formula  space group  system  theory  remark  result
InGaZnO$_{4}$ in non-crystalline form  -  reaction Ga-O + CH3OH → Ga-OCH3 + H-O of one molecule with one Ga-O bond, for cleavage of one 1.84 Å bond selected for a low transition-state energy, where the attacked Ga has 4 O neighbors and the departing O has 3 Ga neighbors, with angles of 114° and 152° to the bond at that O  r2SCAN+rVV10  barely checked against measurements; a learned potential made the glass; other bonds change too; probably about 0.2 eV too low, to judge by coupled cluster on molecules; the search is unsure in glasses with a metal; includes the molecule's move from another atom, where it may react more easily; the attacked bond doesn't fully break; a higher saddle may lie on the way  activation barrier (from the molecule's lowest state beside the bond) 0.47 eV
gallium(III) phosphide  -  niobium on the gallium site, charge +1, spin 1/2, about D2d symmetry, nucleus: P with 4 Ga at 2.35 to 2.37 Å, 5.94 Å from the atom with the most spin, mean of 4 alike  DD-PBE0 on HSE06 geometries  -  net spin on the atom (in its Voronoi cell) -0.002 electrons
cleavage of the Ge–Ge bond in the Ge cluster model Ge(OH)$_{2}$F-GeH$_{3}$ by aqueous HF$_{2}$⁻  -  3 additional explicit H₂O, etchant at 1 mol L⁻¹, associative reaction path  ωB97M-V/SMD//B3LYP-D4  this method missed its lab check; the change with temperature is unreliable; B3LYP-D4 and ωB97M-V disagree, so the saddle may be misplaced; ωB97M-V's barriers for Ge and SiGe are far above those from measured etch rates  Gibbs energy barrier at 80 °C (largest rise from the reactants or any minimum reached first) 143.1 kJ/mol; log10 of the Eyring rate per bond in s⁻¹ (80 °C, 1 mol/L of etchant) -8.3
Si dangling bond back-bonded to one Ge, one O and one Si near the interface of HfO$_{2}$/SiO$_{2}$ on Si$_{0.5}$Ge$_{0.5}$(001) pseudomorphically strained to Si  -  0.4 Å into the Si0.5Ge0.5 from interface 4, the lower (001) face of Si0.5Ge0.5 against SiO2, total charge 0, reaction: among the atoms of Si• + HF, a step that breaks Hf-F and forms Si-F  r2SCAN+rVV10  one path at one site in one model; the reactants have a lower arrangement; the products have a lower arrangement; not checked against measurements  reaction energy (final less initial state) 0.84 eV
P21/c monoclinic phase of HfO$_{2}$ with Y dopants on 3.12% of cation sites and P co-dopants on 3.12%  -  0 GPa, Hf$_{30}$YPO$_{64}$ quasirandom supercell, single configuration  HSE06  not checked against measurements  mean optical permittivity 4.16
rutile SnO2  P42/mnm  C on O's site, net spin 0 μB at charge +4 and 1 μB at charge +3, in a metastable form at charge +3  HISS  it has rearranged away from the named sites; one charge is never the lowest (negative U); the same atoms are lower as another defect; an unsure charge correction; such values missed their lab check  relaxation energy (charge +4, from the geometry of charge +3) 1.23 eV; Huang Rhys factor (charge +4, from the geometry of charge +3) 39; effective phonon energy (charge +4, along the +4/+3 configuration coordinate) 27 meV; effective phonon energy (charge +3, along the +4/+3 configuration coordinate) 26 meV; emission width at 0 K (hole capture at charge +3) 0.52 eV
hydroxylated β-Ga$_{2}$O$_{3}$(010) at a terminal OH coverage of 5.8 nm⁻² and a bridging OH coverage of 5.8 nm⁻²  -  Ga atom (in CH2Ga; bonded to C, and to 3 O of the surface) of the adsorbed product of the step O-GaMe2* → O-Ga(CH2)* + CH4 (earlier: GaMe3 binds at O-H and loses Me as CH4), coverage = 0.73/nm2  r2SCAN on r2SCAN+rVV10 geometries  the product may have lower forms  Bader charge of Ga (ground state) 1.61 e; Bader charge of Ga (with the core hole, counting its charge) 1.94 e; adsorbate's gain of Bader electrons with the core hole (which overstates the charge transfer) 0.47
a free-standing (001) film of 6 cation layers cut from antipolar orthorhombic (Pbca) Hf0.5Zr0.5O2  -  indexed on a 10.0 × 5.2 × 5.1 Å cell, Hf and Zr in alternate planes, bare, doped with 1 Ge for Hf per 53 Å² cell, dopants in the outermost cation layer  LDA on r2SCAN+rVV10 geometries  the same calculation in r2SCAN+rVV10 missed its lab check  segregation energy from the film's middle (negative if favorable) -1.148 eV per Ge
gas-phase oxidative addition of HCl to the iridium complex Ir(hfac)(CO), yielding IrH(hfac)Cl(CO)  -  hfac: hexafluoroacetylacetonate  ωB97X-D3(BJ)  -  Hirshfeld charge on the Ir in the product 0.29 e
ligand-transfer intermediate in the gas-phase reaction InF$_{3}$ + SiH$_{2}$I$_{2}$ → InF$_{2}$I + SiH$_{2}$FI  -  singlet, containing both reactant and product bonds, off the reaction pathway  ωB97X-D3(BJ)  -  entropy at 298 K and 1 bar relative to the separated reactants -159.0 J/(mol K); total Hirshfeld charge on the first reactant's atoms -0.14 e
cubic iridium  Fm$\bar{3}$m, No. 225  cleavage through a sheet of interstitial H in the (111) plane, H on the relaxed fracture surface, cleaved across a 2.22 Å interplanar gap, 31.27 H atoms/nm² in the plane (2 per primitive planar cell), neutral supercell  r2SCAN  -  Bader charge of H -0.03 e; shortest H-Ir distance (the lower of its 2 distinct values) 1.582 Å; shortest H-Ir distance (the higher of its 2 distinct values) 1.583 Å; height of H above the outermost host atom 1.58 Å
baddeleyite-type hafnia  -  silver on the hafnium site, -2 charge state, S = 1/2, symmetry close to C1  HSE06  -  net spin on all the Ag atoms 0.53 electrons; net spin on all the Hf atoms 0.01 electrons; net spin on all the O atoms 0.46 electrons
F-passivated 2×1 Si(100) surface with each dimer atom capped by a single F  -  one impact of a neutral 25 eV Kr atom, θ$_{i}$ = 0°, b = 1.31 Å from Si at −2.5 Å and 0.63 Å from Si at −3.9 Å relative to the top, T$_{slab}$ = 0 K, depth positive below the host's top atom and negative above  r2SCAN molecular dynamics  one trajectory, not a mean  kinetic energy of the projectile (at 636.2 fs) 0.16 eV
In-adatom-stabilized clean InN(0001)-(2×2) surface  -  reaction InCH3(g) → InCH3* (adsorption of a growth species), periodic surface cell, 1.30 nm²  r2SCAN+rVV10  not checked against measurements  adsorption energy (negative if bound) -2.63 eV
germanium  -  gallium on a lattice site paired with sulfur on a lattice site, at the measured lattice, charge 0, spin 1/2, about C3v symmetry, nucleus: Ge with 4 Ge at 2.45 Å, 6.11 Å from the atom with the most spin, mean of 6 alike  HSE06  the cell is far too small for this state; sensitive to the k-mesh  net spin on the atom (in its Voronoi cell) 0.013 electrons; net s spin on the atom (in its PAW sphere) 0.005 electrons; net p spin on the atom (in its PAW sphere) 0.003 electrons
the product complex of the gas-phase ligand exchange Co(acac)2 + SiH2I2 → Co(acac)I + SiH2IOC(CH3)(CHC(CH3)(O))  -  quartet; acac: acetylacetonate  PW6B95-D3(BJ)//ωB97X-D3(BJ)  not checked against measurements  enthalpy at 298 K relative to the separated reactants -90.2 kJ/mol
the reaction cyclo[CH2CH2CH2CHCHCH]* → chd* + H* on Rh(100)  -  chd: 1,3-cyclohexadiene  optB88-vdW//rev-vdW-DF2  the same calculation in rev-vdW-DF2 missed its lab check  activation barrier from the adsorbed reactant 0.41 eV
magnesia  -  sodium on the magnesium site, total magnetization (μB): 1 for q = 0, 0 for q = -1  HSE06  -  transition level above valence band (0/-1) 0.28 eV; transition level below conduction band (0/-1) 6.26 eV
cubic yttria  Ia$\bar{3}$, No. 206  nitrogen on the oxygen site paired with silicon on the yttrium site, charge state +3, total spin 1/2, Y site with CN = 6 (avg. Y–O 2.28 Å), point group ≈ C1  r2SCAN on HSE06 geometries  -  net spin on all the N atoms 0.73 electrons; net spin on all the O atoms 0.27 electrons; net spin on all the Si atoms 0.00 electrons; net spin on all the Y atoms 0.01 electrons
acetylacetone (enol) adsorbed on bare β-Si3N4(10-10)  -  coverage 0.76 per nm², intact  r2SCAN+rVV10  at best metastable, as a reacted form is lower in r2SCAN+rVV10; a bond of the surface opens  net Bader charge on the adsorbate -1.52 e; vacuum level shift on adsorption -0.52 eV; magnitude of the adsorbate's Hirshfeld spin moment 0.00 μB
an O vacancy near the interface of SiO2 on 4H-SiC(1-100)  -  2.0 Å into the amorphous SiO2 from interface 1, at a site bonded to 2 Si  HSE06  one site in one model; one charge is only metastable; a nearby site is lower; a lower state of another sort isn't counted; this method missed its lab check; includes rebonding  mass-weighted displacement ΔQ between the charge states (+2/0) 10.2 amu^½ Å
Si$_{2}$Cl$_{6}$* dissociation to 2 SiCl$_{3}$* on the Si termination of NbSi$_{2}$(10$\bar{1}$2), precovered with 13.7 F per nm²  -  cell cross-section 1.53 nm^2  harmonic transition-state theory on rev-vdW-DF2  this method missed its lab check on clean surfaces' barriers; the surface itself rearranges; the barrier may be too high, as the path starts above the reactants' lowest state; the layer rearranges into a higher form than its reference, and a lower one may exist; may include a further rebuilding of the surface; no saddle, and the path may rise further; may be too fast, as any rise to the separated fragments isn't counted  log10 of the forward rate constant in s⁻¹ (200 °C) -21.4; log10 of the forward rate constant in s⁻¹ (300 °C) -15.2; log10 of the forward rate constant in s⁻¹ (400 °C) -10.9
trigonal diniobium nitride  P$\bar{3}$1m, No. 162  migration of the zinc interstitial  r2SCAN  not checked against measurements  migration barrier (within the (001) plane) 1.51 eV; migration barrier (in all three dimensions) 3.04 eV; solution energy at the highest saddle (against bulk Zn) 6.07 eV; energy of the true interstitial above the lowest form, where it takes a host atom's site 0.26 eV; migration barrier as a true interstitial, never resting on a host atom's site 1.25 eV
rutile cell of 16 TiO$_{2}$ formula units with substitution of 1 La for Ti and 1 Cl for O  -  minimum-energy configuration among those examined, no residual stress, sp. gr. P1, rutile parent-cell axes (a ≤ b)  LDA  not checked against measurements; the rutile cell can't hold a distortion that may lower it; functionals disagree on whether it's polar; undoped rutile TiO2 comes out much too soft; includes local shifts around the defects  mean polar displacement of Ti along a 0.092 Å; mean polar displacement of Ti along b 0.080 Å; mean polar displacement of Ti along c 0.008 Å
solid Lu(C12H22NO2)3 (C12H22NO2 has SMILES CCC(C=C([O-])C(C)(C)C)=NCCOC)  -  molecular crystal, space group P21/c, 4 formula units per primitive cell, hypothetical packing copied from the Er analogue  rev-vdW-DF2  -  density 1.387 g/cm³; lattice constant along the unique axis 9.733 Å
hexagonal boron nitride  -  carbon on the nitrogen site paired with oxygen on the nitrogen site, at the measured lattice, charge +1, spin 1/2, about Cs symmetry, nucleus: B with 2 N at 1.43 Å and 1 C at 1.52 Å, 1.52 Å from the atom with the most spin  HSE06  in a test radical the isotropic part was over 25% off the all-electron value  principal ¹¹B hyperfine value (smallest in size) -16.8 MHz; principal ¹¹B hyperfine value (middle in size) -17.8 MHz; principal ¹¹B hyperfine value (largest in size) -22.4 MHz; core-polarization part of the isotropic ¹¹B hyperfine coupling 0.03 MHz
Hf–O rupture in Hf(OH)$_{3}$–OTi(OH)$_{3}$ by H$_{3}$O⁺-accompanied HF in aqueous medium (cluster model, doped or mixed HfO$_{2}$)  -  via initial addition of the incoming ligand to the metal, 1 M etchant as a preformed complex, 3 added explicit waters  PBE0-D3(BJ)/SMD//B3LYP-D4  this method missed its lab check; includes the metal's uptake of water; the metal may hold too few waters; forms with a further bridge, which can be much lower, were left out  Gibbs energy of the reactant complex relative to the separated reactants (25 °C) -70.1 kJ/mol; Gibbs energy of the second intermediate relative to the separated reactants (with the bond whole and a new group other than water on the metal, 25 °C) -99.9 kJ/mol
tetragonal dititanium nitride  P4$_{2}$/mnm, No. 136  anti-rutile-type structure, in tension along [001], other stresses relaxed  r2SCAN  -  distance between the Ti-N neighbours that the load stretches most (at 0% tensile strain) 2.072 Å; distance between the Ti-N neighbours that the load stretches most (at 1% tensile strain) 2.081 Å; distance between the Ti-N neighbours that the load stretches most (at 2.5% tensile strain) 2.095 Å; distance between the Ti-N neighbours that the load stretches most (at 5% tensile strain) 2.122 Å; distance between the Ti-N neighbours that the load stretches most (at 7.5% tensile strain) 2.149 Å; distance between the Ti-N neighbours that the load stretches most (at 10% tensile strain) 2.177 Å
α-cristobalite SiO$_{2}$(101) surface with 4.9 single silanol groups per nm²  -  band of the antisymmetric In-O stretch of OH bonded to In (one mode per cell) at the reacting site before the step In-O-H* + HfCl4 → In-O-HfCl3* + HCl (earlier: InMe3 binds at O-H and loses Me as CH4, then H2O replaces the grafted group's Me with OH, releasing CH4 (twice)), supercell cross-section 1.6 nm²  rev-vdW-DF2  -  mean length of the stretching bonds 2.026 Å
amorphous HfO$_{2}$/amorphous InGa$_{3}$Zn$_{2}$O$_{8}$ heterostructure  -  O atom (bonded to 1 H at 0.96 Å and 2 Ga at 1.86 to 1.99 Å; bonded to the added H; 3.7 Å into the amorphous InGa3Zn2O8 from the interface) at an O vacancy with added H (charge +3; 4.2 Å into the amorphous InGa3Zn2O8 from the interface) in a stack  r2SCAN ΔSCF on HSE06 geometries  atoms' shifts narrowly missed their lab check; one small model of the interface; includes a wider rearrangement of the stack; atoms move off their sites; the passivant doesn't stay bonded at the defect  core-level O 1s binding-energy shift (relative to the same atom without the defect) 2.70 eV
reaction Ru(C2H5)Cp(CO)2* + O* → Ru(cyclo[CCHCHCHCH])(C2H5)(CO)2* + OH* on Ru(0001) precovered with 7.5 O per nm²  -  cell cross-section 1.59 nm^2  r2SCAN+rVV10//rev-vdW-DF2  the same calculation in rev-vdW-DF2 missed its lab check on clean surfaces' barriers; an adsorbed state may be short-lived  activation barrier from the separately adsorbed reactants 0.84 eV
reaction MoCp(CO)2(NO)* → MoCp(CO)(NO)* + CO* on Mo(110) precovered with 9.1 CO per nm²  -  cell cross-section 1.75 nm^2  RPBE//rev-vdW-DF2  an adsorbed state may be short-lived; the barrier may be too high, as the path starts above the reactants' lowest state  activation barrier from the adsorbed reactant 1.71 eV